Calculated properties

| compound | symmetry | case | functional | remark | result |
|---|---|---|---|---|---|
| rutile TiO2 | P42/mnm | Al on Ti's site, charge 0, spin 1/2, about C1 symmetry, nucleus: O with 2 Ti at 1.92 to 1.94 Å and 1 Al at 1.94 Å, 2.7 Å from the atom with the most spin | HSE06 | the sign means little, as η is near 1 | nuclear quadrupole coupling constant of ¹⁷O 1.93 MHz; nuclear quadrupole coupling asymmetry η 0.99 |
| amorphous SiO2 with 4.1 OH per nm² | - | Cl atom (in Cl4HOSi2; bonded to Si; one of 4 alike) of the adsorbed product of the step O-Si(SiCl3)Cl2* + H2O → O-Si(SiCl3)Cl(OH)* + HCl (earlier: Si2Cl6 binds at O-H and loses Cl as HCl; SiCl3 = trichlorosilyl), coverage 0.69 per nm² | r2SCAN on r2SCAN+rVV10 geometries | one small patch, and a learned potential made the glass; the surface is metastable, as it has a lower form; the product may have lower forms | Bader atomic charge q(Cl) in the electronic ground state -0.72 e; Bader atomic charge q(Cl) in the core-hole final state, hole charge counted 0.03 e; core-hole-induced increase in the adsorbate's Bader electron count (overestimates CT) 0.05; max–min spread in initial-state Cl 2p3/2 chemical shifts among like atoms 0.59 eV |
| bare TiN(100) | - | reaction MoCl5 → MoCl4* + Cl* at a full inhibitor layer of butyltrihydroxysilane (bound by Si(nBu)(OH)3 → SiC4H11O3* + ½ H2; 5.6 per nm²), 1.78 nm² cell | optB88-vdW//r2SCAN+rVV10 | not checked against measurements; a surface atom is drawn up, over an unknown barrier; from a constrained structure, not a true saddle | ETS relative to the separated reactants 4.52 eV; transition-state energy difference between the inhibited and uninhibited surfaces (inhibited − uninhibited, each at its best site) 9.59 eV |
| Mo-doped In2O3 (Ia-3, 6.25% of In sites substituted, 1.9×10²¹ cm⁻³) | - | periodic array of neutral dopants, site beside 6 O, at the undoped r2SCAN lattice, site symmetry -3 | r2SCAN | not checked against measurements; another form is close in energy, and other methods may prefer it | calculated energy gap change attributable purely to doping-induced lattice strain 0.016 eV |
| CNH(ads) → NH(ads) + C(ads) on Ru(0001) | - | - | RPBE//rev-vdW-DF2 | - | activation barrier relative to the adsorbed reactant 1.10 eV |
| Σ39 (752)[-111] symmetric tilt grain boundary in bcc Nb | - | - | PBEsol | the same calculation in r2SCAN missed its lab check | GB energy 1.169 J m⁻² |
| 4H-SiC | No. 186 | interstitial H adjacent to a Cl atom occupying a C lattice site (H_i–Cl_C), 4H polytype, charge 0, Cs symmetry, local vibrational mode: the 3rd highest of 3, a bend or wag of H across its bond to Si | HSE06 at r2SCAN's lattice | - | mode frequency (harmonic) 1431 cm^-1 |
| pristine AlN(10-10) | - | C atom (in C4H12NSi; bonded to 3 H and N; one of 2 alike) of reacted SiMe3(NMe2) (split into C4H12NSi (on Al and N) and CH3 (on Al)), adsorbate coverage of 1.08 per nm² | r2SCAN ΔSCF on r2SCAN+rVV10 geometries | not checked against measurements; other products may be lower | binding-energy offset of the C 1s XPS peak from that of C bonded to 3 H and one N in gas-phase N-(trimethylsilyl)dimethylamine -0.01 eV; initial-state C 1s binding-energy shift vs. C bound to 3 H and N in gas-phase (dimethylamino)trimethylsilane (DMATMS) 1.39 eV; C 1s XPS shift, final-state part (ref. C bonded to 3 H and 1 N in SiMe3(NMe2) gas) -1.40 eV |
| a-WO3 surface (4.1 OH nm⁻²) representing the native oxide of tungsten | - | MoO2Cl2 adsorbed on a full inhibitor layer of ethanol (bound by EtOH + OH* → C2H5O* + H2O; 3.4 per nm²), supercell area of 1.46 nm² | optB88-vdW//r2SCAN+rVV10 | not checked against measurements; one patch of a glass that a learned potential made | molecular adsorption energy (negative if bound) -0.82 eV |
| monoclinic HfO2 | No. 14 | interstitial Cu (Cu_i), charge 0, spin 1/2, about C1 symmetry, nucleus: Cu with 4 O at 1.95 to 2.37 Å and 4 Hf at 2.57 to 2.74 Å, part of the defect and with the most spin | HSE06 | this charge is never the stable one | site spin magnetisation (Voronoi-cell integration) 0.262 electrons; s-projected spin magnetization within the atom's PAW sphere 0.074 electrons; site-projected net spin of p character (PAW sphere) 0.031 electrons; integrated d spin density inside the atomic PAW sphere 0.013 electrons |
| Sn substituting for Al at the (101)[010] symmetric tilt grain boundary in θ-CuAl2 | - | 1.08 solute atoms per nm² | LAK + Landauer transport | the same calculation in r2SCAN missed its lab check on pure metals' clean boundaries; a lower structure of the clean boundary exists; may not be converged | excess specific resistance relative to the clean boundary 0.030 fΩ m²; area-normalized resistance 0.707 fΩ m²; electron reflection coefficient R (mean) 40.3 %; area-normalised Landauer conductance, G/A 0.5707 ×10¹⁵ S/m² |
| HfO2:Mg (3.12 cat%) in the monoclinic P21/c phase with compensating V_O on 1.56% of sites | - | lattice-matched to the polar phase's (111) plane under -3% biaxial strain, own minimum-energy orientation, cation disorder from a single Hf31MgO63 SQS | r2SCAN+rVV10 | the monoclinic phase is strongly distorted | cell volume divided by the number of cation sites 33.67 Å^3; mean in-plane stress (tensile positive) -5.8 GPa |
| the aqueous cleavage of the Si-N bond of Si(OSiH3)3-NHSiH3 (a cluster model of silicon oxynitride) by acid hydrolysis with H3O⁺ | - | 3 further explicit waters, etchant at 1 mol/L, associative path | r2SCAN-D4/SMD//B3LYP-D4 | this method missed its lab check; ωB97M-V's Si-N barriers are far below those from measured etch rates | free energy of activation ΔG_act (25 °C, max. rise from reactants or any prior minimum) 58.0 kJ mol⁻¹; base-10 logarithm of the per-bond Eyring rate in s⁻¹ at 25 °C and an etchant concentration of 1 mol L⁻¹ 2.6 |
| amorphous InGaZnO4 of low density (4.75 g/cm³) | - | Zn atom (neighbours O at 1.90, 1.99, 2.01 and 2.02 Å; nearest metal In at 2.97 Å; 4.32 Å from the defect) at an O vacancy (charge +1; the missing O was bonded to 1 In and 2 Zn; nearest metals In at 1.9 Å, Zn at 2.4 Å, Zn at 2.7 Å, Ga at 3.2 Å and Ga at 3.4 Å) | HSE06 on r2SCAN geometries | a learned potential made the glass; this form is never the stable one in HSE06 | s-projected atomic spin population (PAW sphere) 0.005 electrons; spin-up minus spin-down p occupancy of the atom's PAW sphere 0.002 electrons; d contribution to the atomic spin moment inside the PAW sphere 0.001 electrons |
| the reaction Ir(MeCp)* → Ir(cyclo[C(CH2)CHCHCHCH])* + H* on Ir(111) | - | - | optB88-vdW//rev-vdW-DF2 | this method puts whole depositions too far uphill | reaction energy for separately adsorbed reactants and products 0.18 eV |
| free pair of neutral yttrium and tungsten atoms | - | lowest-energy state found, classical scattering from the repulsive branch, W incident on Y at rest, as a function of laboratory energy | scalar-relativistic r2SCAN | not checked against measurements | Sn at 307 eV 659 eV Å²; Sn at 920 eV 1310 eV Å²; Sn at 3068 eV 2510 eV Å²; Sn at 9203 eV 4180 eV Å² |
| phosphorus grain-boundary diffusion along the CSL Σ5 (210)[001] symmetric tilt boundary in face-centred cubic copper | - | - | r2SCAN | this method missed its lab check | activation energy Q for diffusion parallel to [001], incl. any defect formation 0.91 eV; activation energy Q for diffusion parallel to [1-20], incl. any defect formation 1.37 eV; activation energy difference relative to bulk diffusion, along the easiest direction -0.60 eV; Qgb,min − Q_bulk + E_seg -1.50 eV |
| ZrSi2 | No. 63 | Zr-rich by 0.2 at.% | RPBE + dilute-defect thermodynamics | the same calculation in r2SCAN missed its lab check on diffusion in compounds | sum of effective vacancy formation and migration energies for Si vacancy diffusion along b at 300 °C 1.50 eV; effective activation energy for diffusion via Si interstitials along the b axis at 300 °C (formation + migration) 5.02 eV |
| free pair of neutral magnesium and strontium atoms | - | sign convention: + for a positive Sr end, state: lowest found | scalar-relativistic r2SCAN | - | dipole moment with the atoms 0.2 Å apart 2.20 D; dipole moment with the atoms 0.25 Å apart 2.55 D; dipole moment with the atoms 0.3 Å apart 2.98 D; dipole moment with the atoms 0.35 Å apart 3.35 D; dipole moment with the atoms 0.4 Å apart 3.58 D; dipole moment with the atoms 0.45 Å apart 3.48 D |
| P on S's site in free-standing monolayer GeS (puckered) | - | - | HSE06 | such sites, shapes and spins missed their lab check | total magnetic moment (spin only) in charge state +1 0.0 μB; nearest-neighbour P–S distance in charge state +1 2.14 Å; P Bader charge, charge state +1 -0.27 e; total magnetic moment (spin only) in charge state 0 1 μB; nearest-neighbour P–Ge distance in charge state 0 2.34 Å; P Bader charge, charge state 0 -0.70 e |
| gas-phase reaction Hf(CH2Ph)(NMe2)3 → Hf(NMe2)3 + CH2Ph | - | - | a collision-limit estimate on PBE0-D3(BJ) | not checked against measurements | log10 of the upper limit to the high-pressure-limit rate constant (s⁻¹) at 200 °C -11.9; log10 of the upper limit to the high-pressure-limit rate constant (s⁻¹) at 300 °C -6.3; log10 of the upper limit to the high-pressure-limit rate constant (s⁻¹) at 400 °C -2.3 |
| In at the Cu/SiO2 coincidence phase boundary, (111) plane of Cu against the O-terminated (0001) plane of α-quartz SiO2 | - | Γ = 1/0.66 atoms/nm², 4:1 interface supercell, twisted by 0°, SiO2 lattice strained 2.8% and 2.8% | PBEsol | the same calculation in r2SCAN missed its lab check; an idealized interface, with no sites tried inside the SiO2; the conductor would break within itself first; the bare oxygen-rich face may have a lower form | Rice-Wang strengthening energy per solute atom (positive = strengthening, negative = embrittling), solute remaining on the Cu surface -0.54 eV |
| H at an interstitial site in amorphous In-Ga-Zn oxide (In:Ga:Zn = 10:1:1 at. ratio) | - | simulation cell of 177 atoms, sample ID 5 | DD-PBE0 + transition-state theory with r2SCAN prefactors | a learned potential made the glass; the activation energy is too high, to judge by measurements | log10(D [cm²/s]) (q = +1, T = 100 °C) -19.1; log10(D [cm²/s]) (q = +1, T = 200 °C) -15.4; log10(D [cm²/s]) (q = +1, T = 300 °C) -12.9; log10(D [cm²/s]) (q = +1, T = 400 °C) -11.1 |
| CaNi2Si | No. 194 | r2SCAN-relaxed structure | HSE06 | - | mean Fermi velocity vF 7.98 ×10⁵ m/s |